| Compound | System | Theory | Remark | Result |
|---|---|---|---|---|
| Hg0.5Zn0.5Se/CdS on InP(110) | - | HSE06+SOC | - | electron barrier from the first layer into the second 0.433 eV; hole barrier from the first layer into the second 0.804 eV; calculated first layer's gap 0.850 eV; calculated second layer's gap 2.087 eV |
| Si (001) covered by TaGe₂ | - | r²SCAN | - | interface energy 1.14 J/m² |
| Mg in place of Ga at the interface of Ag(110) on GaAs(110) | 2.2×10¹⁴ per cm² | HSE06 | an idealized interface; the same calculation in r2SCAN failed its lab check on Si and Ge | electron barrier 0.98 eV; hole barrier 0.37 eV |
| P63/mmc Ti2GaN(0001) on Fm-3m Li2S(111) | - | r²SCAN+rVV10 with HSE06 band edges | this method failed a lab check: a barrier's change between two metals on one substrate | electron barrier 0.85 eV; hole barrier 3.47 eV |
| Co(0001) on LiF(110) (rock salt structure) | - | r²SCAN+rVV10 with HSE06 band edges | - | electron barrier 6.04 eV |
| a-Al₂O₃ with a largely disordered Pb overlayer, interfacial oxygen 4.5 nm⁻² | - | r²SCAN | a learned potential made the glass; this method failed its lab check | effective work function 4.897 eV |
| cubic Cu₃VS₄ (100)/orthorhombic Bi₂SiO₅ (100) interface | - | r²SCAN+rVV10 with HSE06 band edges | - | valence offset (film less substrate) 1.79 eV |
| cubic TiIr₃ (100)/tetragonal Tb₂O₂Te (102) interface | - | r²SCAN+rVV10 with HSE06 band edges | this method failed a lab check: a barrier's change between two metals on one substrate; 4f levels left out | electron barrier 0.87 eV; hole barrier 0.90 eV |